Simulation summary

FePaSi2O8 [I-4m2]
functional: r²SCAN+U
electron mass (in the ab plane): 37 m_e
electron mass (along c): 15 m_e

Ca2TiReO6 [P21/m]
functional: r²SCAN+U
electron mass (at 22° from [10−1]): 2.4 m_e
electron mass (at 23° from a): 3.4 m_e
electron mass (along b): 5.2 m_e

Ca3CrN4 [Pmn21]
functional: r2SCAN meta-GGA
electron mass (along b): 2.3 m_e
electron mass (along c): 2.4 m_e
electron mass (along a): 12 m_e

InTiSnCl6 [C2]
functional: r²SCAN+U+rVV10
electron mass (at 11° from a): 4.0 m_e
electron mass (at 11° from the normal to the ab plane): 15 m_e
electron mass (along b): 31 m_e

chiolite (Na5Al3F14)
functional: r2SCAN meta-GGA
electron mass (in the ab plane): 0.57 m_e
electron mass (along c): 0.58 m_e

Ba3As2 (barium arsenide) [P-3m1]
functional: r²SCAN+rVV10
electron mass (in the ab plane): 0.41 m_e
electron mass (along c): 0.40 m_e

C8H14N6S2Zn [P-1]
functional: r²SCAN+rVV10
electron mass (at 16° from a): 1.8 m_e
electron mass (at 11° from c): 5.5 m_e
electron mass (at 11° from the normal to the ac plane): 24 m_e

TcBr2 (technetium dibromide) [C2/m]
functional: r²SCAN+rVV10
electron mass (along b): 0.43 m_e
electron mass (at 8° from the normal to the bc plane): 0.89 m_e
electron mass (at 8° from c): 1.5 m_e

C16H28N6O18P4Zn2 [P-1]
functional: r²SCAN+rVV10
electron mass (at 15° from the normal to the bc plane): 44 m_e

Ag2TaNbO6 [P4/mmm]
functional: r2SCAN meta-GGA
electron mass (in the ab plane): 0.32 m_e

TlCuAsCl6 [C2]
functional: r²SCAN+rVV10
electron mass (at 12° from the normal to the bc plane): 6.8 m_e
electron mass (along b): 11 m_e
electron mass (at 12° from c): 23 m_e

ordered ScBr1.5Cl0.5 [C2/m]
functional: r²SCAN+rVV10
electron mass (along b): 0.83 m_e
electron mass (at 9° from the normal to the ab plane): 33 m_e

Ba2La3Cu2CmO10 [Amm2]
functional: r2SCAN meta-GGA
electron mass (along c): 6.3 m_e
electron mass (along a): 7.3 m_e

Tl2YAcSe4 [P2/m]
functional: r²SCAN+rVV10
electron mass (along a): 0.52 m_e
electron mass (along b): 0.95 m_e
electron mass (normal to the ab plane): 3.9 m_e

GdPuO4 [I41/amd]
functional: r2SCAN meta-GGA
electron mass (in the ab plane): 3.6 m_e
electron mass (along c): 3.1 m_e

K2Pu3Cl8 [C2/m]
functional: r²SCAN+rVV10
electron mass (along c): 2.0 m_e
electron mass (along b): 4.6 m_e